Hf2TiMoSi4 [Pmmm], at 3 GPa / DFT-PBE / length of lattice vector a: 3.684 Å / b-axis lattice constant: 4.537 Å / lattice constant c: 7.515 Å / ρ_calc: 8.107 g cm⁻³ / average distance from each atom to its closest neighbor: 2.596 Å / minimum distance from Si to its nearest neighbors: 2.548 Å
Li2Ni3O8Ta [R-3m] / DFT (r2SCAN) / maximum local spin moment: 0.990 μB
SSeSn, ultrathin sheet / DFT-PBEsol (remark: doubtful) / ionization energy: 6.1 eV
CaK2O4Si [I-42m] / BLYP (remark: doubtful: it includes the strain energy of another functional's geometry) / ΔHf: -2.4 eV per atom
Mo3S2Te6V [Pmm2], +3% equibiaxial strain in (010) / rev-vdW-DF2 / D(E) averaged from about 0.4 eV below to about 0.4 eV above EF: 0.400 states/eV per atom / direction-averaged in-plane stress σip (positive for tension): 4.098 GPa
Al4Ni3Pt [Cmmm] / DFT-PBEsol / D(E) averaged from about 0.2 eV below to about 0.2 eV above EF: 0.398 states/eV per atom
La2SSe2 [P-6m2], +2.4% biaxial strain in the (10-10) plane, other dimensions held / HSE06@PBE / calculated energy band gap: 2.0 eV
AlAsGaSb [Pmm2], -0.75% uniaxial deformation along [100] / PET-OMat-S+D3(BJ) (machine-learned potential) / E_strain: 0.432 meV per atom / applied uniaxial stress (σ > 0 for tension): -0.705 GPa